Computed values

compound & space group & system & functional & result & measured \\
\hline
AsGa₂P & Cmm2 & [100] axis strained uniaxially by -2% & DFT-PBEsol & lattice parameter a 7.688 Å; b 15.69 Å; cell length c 5.592 Å; ρ 4.831 g/cm^3; avg. NN distance r_NN 2.373 Å; shortest center-to-vertex distance in the As coordination polyhedron 2.411 Å & - \\
Pt2Ni2GeSi3 & Pm & +3.6% uniaxial strain along [001] & DFT-PBE & lattice parameter a 5.426 Å; b 3.444 Å; cell length c 6.131 Å; ρ 9.631 g/cm^3; avg. NN distance r_NN 2.380 Å; shortest center-to-vertex distance in the Ni coordination polyhedron 2.319 Å & - \\
InGa3Se3S & P3m1 & -1.6% biaxial strain in the (0001) plane & PBE+D3(BJ) & lattice parameter a 3.727 Å; cell length c 16.14 Å; ρ 5.071 g/cm^3; avg. NN distance r_NN 2.476 Å; shortest center-to-vertex distance in the S coordination polyhedron 2.385 Å; distance from S to its farthest first-shell neighbor 2.385 Å & - \\
BiInSe3 & - & sheet & DFT-PBE & lattice parameter a 4.101 Å; avg. NN distance r_NN 2.821 Å; thickness between the outermost atoms 6.715 Å; shortest center-to-vertex distance in the In coordination polyhedron 2.703 Å; distance from In to its farthest first-shell neighbor 2.985 Å & - \\
S₈SnTi₃ & P4̄m2 & at 20 gigapascals & DFT-PBE & lattice parameter a 4.068 Å; cell length c 11.84 Å; ρ 4.397 g/cm^3; avg. NN distance r_NN 2.355 Å; shortest center-to-vertex distance in the S coordination polyhedron 2.305 Å; distance from S to its farthest first-shell neighbor 2.453 Å & - \\
PtTe & P6₃/mmc & at 1 gigapascals & DFT-PBEsol & lattice parameter a 4.212 Å; cell length c 5.522 Å; ρ 12.63 g/cm^3; avg. NN distance r_NN 2.779 Å; ⟨d⟩ from the Pt site to its 8 NNs 2.788 Å & PtTe (NiAs type (B8), P63/mmc) at ambient pressure: a = 4.14, c = 5.46 Å \\
ZrS2 & P-3m1 & -0.75% biaxial strain in the (0001) plane & PBE+D3(BJ) & lattice parameter a 3.606 Å; cell length c 5.733 Å; ρ 3.995 g/cm^3; avg. NN distance r_NN 2.551 Å; shortest center-to-vertex distance in the S coordination polyhedron 2.551 Å; distance from S to its farthest first-shell neighbor 2.551 Å & unstrained ZrS2 (C6 (CdI2 type), P-3m1): a = 3.66, c = 5.85 Å (298 K); unstrained ZrS2 (hexagonal, P-3m1): density = 3.87 g/cm³ \\
Cd3Hg3SeTe5 & Cm & +1% uniaxial strain along [100] & DFT-PBEsol & lattice parameter a 23.85 Å; b 4.549 Å; cell length c 7.892 Å; ρ 6.828 g/cm^3; avg. NN distance r_NN 2.762 Å; shortest center-to-vertex distance in the Cd coordination polyhedron 2.791 Å & - \\